crystal  case  theory  remark  result
Hf(NMe2)4 adsorbed on bare Ge(111), with adatoms and rest atoms (2×2)  undissociated, 0.60 molecules/nm²  RPBE-D3//r2SCAN+rVV10  the same calculation in r2SCAN+rVV10 missed its lab check  E_ads (negative for stable adsorption) -0.97 eV
RuCp2 adsorbed on α-quartz SiO2(10-10) with 7.6 vicinal silanols per nm²  undissociated, 0.76 molecules/nm²  RPBE-D3//r2SCAN+rVV10  the same calculation in r2SCAN+rVV10 missed its lab check  E_ads (negative for stable adsorption) -0.55 eV
InMe3 adsorbed on bare α-Al2O3(1-102)  undissociated, 0.82 molecules/nm²  ωB97M-V//r2SCAN+rVV10  not checked against measurements  E_ads (negative for stable adsorption) -1.84 eV
SiH2Cl2 adsorbed on AlN(0001), with OH on three in four of the top Al atoms and H2O on the rest  coverage 1.00 per nm², intact  ωB97M-V//r2SCAN+rVV10  not checked against measurements; the slab has an unscreened polarization field; the surface is metastable, as it has a lower form; at best metastable, as a reacted form is lower in r2SCAN+rVV10; a bond of the surface opens  E_ads (negative for stable adsorption) -0.48 eV
InMe3 adsorbed on Si(111), with one F on each top Si atom  undissociated, 0.87 molecules/nm²  ωB97M-V//r2SCAN+rVV10  not checked against measurements; an idealized termination  E_ads (negative for stable adsorption) -0.37 eV
Zn(C2H5)2 on the (110) surface of molybdenum precovered with 3.6 C2H5 species per nm²  supercell area of 1.12 nm²  r2SCAN+rVV10//rev-vdW-DF2  the same calculation in rev-vdW-DF2 missed its lab check on clean surfaces; the layer rearranges into a higher form than its reference, and a lower one may exist; an adsorbed state may be short-lived  adsorption energy (negative values indicate binding) -1.74 eV
CoCp(CO)2 adsorbed on Co/Si-terminated CoSi(100) precovered with 6.4 Cl per nm²  supercell area of 1.56 nm²  RPBE//rev-vdW-DF2  the same calculation in rev-vdW-DF2 missed its lab check on clean surfaces; the surface itself rearranges; the layer rearranges into a higher form than its reference, and a lower one may exist  adsorption energy (negative values indicate binding) 0.94 eV; ΔΔE_ads vs. clean surface (positive = weaker binding) 1.73 eV
atomic Cl adsorbed on Al/Rh-terminated RhAl(110) precovered with 8.9 O per nm²  1.01 nm² cell  r2SCAN+rVV10//rev-vdW-DF2  the same calculation in rev-vdW-DF2 missed its lab check on clean surfaces; the surface itself rearranges; may include a further rebuilding of the surface  adsorption energy (negative values indicate binding) -3.90 eV; ΔΔE_ads vs. clean surface (positive = weaker binding) -0.21 eV